DFT results

Formula; Symmetry; Case; Method; Result
ordered In0.125Al0.875N; #8; boron incorporated on the indium sublattice (BIn), ordered phase of the alloy; r2SCAN; "B–N nearest-neighbour bond length for charge +1 1.64 Å; off-center displacement of B (charge state +1) 0.09 Å; B–N nearest-neighbour bond length for charge 0 1.67 Å; off-center displacement of B (charge state 0) 0.04 Å"
α-trisilicon tetranitride; -; boron interstitial defect (B_{i}); HSE06; "B–N nearest-neighbour bond length for charge +3 1.52 Å; B–N nearest-neighbour bond length for charge +2 1.61 Å; B–N nearest-neighbour bond length for charge -1 1.48 Å; B–N nearest-neighbour bond length for charge -3 1.57 Å"
Si2CN4; Aea2; B on C's site; r2SCAN; "B–N nearest-neighbour bond length for charge 0 1.30 Å; off-center displacement of B (charge state 0) 0.10 Å; B–N nearest-neighbour bond length for charge -1 1.30 Å; off-center displacement of B (charge state -1) 0.11 Å"
ordered Sc0.125Al0.875N; #8; boron interstitial defect (B_{i}), ordered phase of the alloy; HSE06; "B–N nearest-neighbour bond length for charge +3 1.46 Å; B–N nearest-neighbour bond length for charge +2 1.53 Å; B–N nearest-neighbour bond length for charge +1 1.59 Å; B–N nearest-neighbour bond length for charge -1 1.40 Å; B–N nearest-neighbour bond length for charge -2 1.45 Å; B–N nearest-neighbour bond length for charge -3 1.58 Å"